hybrid DFT (HSE06) predicts that Sn on Hf's site next to interstitial N in monoclinic HfO2 (space group P21/c) (in its lowest form at each charge) (remark: the supercell may bias an open shell's anisotropy; not checked against measurements) has a change in formation energy at a hydrostatic volume change of -1.5% (charge 0) of 45 meV, a change in formation energy at a hydrostatic volume change of +1.5% (charge 0) of -57 meV, a change in formation energy at -2% biaxial strain in the (001) plane (charge 0) of 322 meV, a change in formation energy at +2% biaxial strain in the (001) plane (charge 0) of -280 meV, a change in formation energy at -1% strain under uniaxial stress along [100] (charge 0) of -37 meV and a change in formation energy at +1% strain under uniaxial stress along [100] (charge 0) of 37 meV.

hybrid DFT (HSE06) gives a nearest-neighbor As$_\text{Si}$–C$_\text{Si}$ pair in α-quartz silicon dioxide (lowest-energy configuration for each charge state) (remark: not checked against measurements) a change in formation energy at a hydrostatic volume change of -1.5% (charge +1, Fermi level at the valence band top) of -70 meV, a change in formation energy at a hydrostatic volume change of +1.5% (charge +1, Fermi level at the valence band top) of 76 meV, a change in formation energy at -2% biaxial strain in the (001) plane (charge +1, Fermi level at the valence band top) of -198 meV, a change in formation energy at +2% biaxial strain in the (001) plane (charge +1, Fermi level at the valence band top) of 211 meV, a change in formation energy at -1% strain under uniaxial stress along [100] in the most favourable orientation (charge +1, Fermi level at the valence band top) of -84 meV and a change in formation energy at +1% strain under uniaxial stress along [100] in the most favourable orientation (charge +1, Fermi level at the valence band top) of 29 meV.